{"compound": "Fe6PtMn", "space_group": "No. 123", "method": "PBEsol", "remark": "doubtful", "crystal density [g/cm3]": 10.79, "mean nearest-neighbor separation [angstrom]": 2.462, "unit-cell edge length a [angstrom]": 3.549, "unit-cell parameter c [angstrom]": 7.148, "avg. NN distance at the Fe site (12 neighbors) [angstrom]": 2.516}
{"compound": "Hg2SbI", "space_group": "No. 156", "method": "PBEsol", "crystal density [g/cm3]": 8.409, "mean nearest-neighbor separation [angstrom]": 2.893, "unit-cell edge length a [angstrom]": 4.335, "unit-cell parameter c [angstrom]": 7.884, "avg. NN distance at the Sb site (6 neighbors) [angstrom]": 2.923}
{"compound": "FeSr2H6", "space_group": "No. 225", "method": "PBE", "crystal density [g/cm3]": 3.808, "mean nearest-neighbor separation [angstrom]": 1.850, "unit-cell edge length a [angstrom]": 7.450, "avg. NN distance at the Sr site (12 neighbors) [angstrom]": 2.645}
{"compound": "Sc2GeHfO7", "space_group": "No. 8", "method": "r2SCAN", "crystal density [g/cm3]": 5.059, "mean nearest-neighbor separation [angstrom]": 1.876, "unit-cell edge length b [angstrom]": 8.789, "unit-cell parameter c [angstrom]": 5.233, "interaxial angle β in the conventional cell [deg]": 101.7, "avg. NN distance at the Hf site (4 neighbors) [angstrom]": 1.955}
{"compound": "L12 Pt3Zn", "space_group": "Pm-3m", "method": "PBEsol", "crystal density [g/cm3]": 18.58, "mean nearest-neighbor separation [angstrom]": 2.740, "unit-cell edge length a [angstrom]": 3.874, "avg. NN distance at the Zn site (12 neighbors) [angstrom]": 2.740, "observed": "a = 3.893 Å (L1_2, below about 800 C)"}
{"compound": "tetragonal CaTiO3", "space_group": "I4/mcm", "method": "PBE", "crystal density [g/cm3]": 3.933, "mean nearest-neighbor separation [angstrom]": 2.059, "unit-cell edge length a [angstrom]": 5.413, "unit-cell parameter c [angstrom]": 7.834, "avg. NN distance at the Ca site (12 neighbors) [angstrom]": 2.740, "observed": "a = 5.498, c = 7.783 Å (tetragonal, high-temperature phase, between 1498 and 1634 K); CaTiO3 (Pnma): density 4.1 g/cm³ (293 K)"}
{"compound": "AlInPt5", "space_group": "No. 123", "method": "PBE", "crystal density [g/cm3]": 15.89, "mean nearest-neighbor separation [angstrom]": 2.615, "unit-cell edge length a [angstrom]": 4.022, "unit-cell parameter c [angstrom]": 7.219, "avg. NN distance at the Al site (8 neighbors) [angstrom]": 2.524}
{"compound": "Cd2CoTeO6", "space_group": "No. 225", "method": "PBE", "crystal density [g/cm3]": 6.846, "unit-cell edge length a [angstrom]": 7.896, "avg. NN distance at the Cd site (12 neighbors) [angstrom]": 2.792}